At the PBE+D3(BJ) level, ReSSe [P63mc] shows a volume of 18 A^3/atom.

According to DFT (PBE), Au3Ga [Pm-3m] has a volume of 18 A^3/atom.

According to DFT (PBEsol), LaYTa2O8 [C2] (biaxial ε_∥ = -0.8%, (100) plane) has a volume of 13 A^3/atom.

According to DFT (PBE), ZnIn2HfO6 [P-6m2] has a volume of 13 A^3/atom.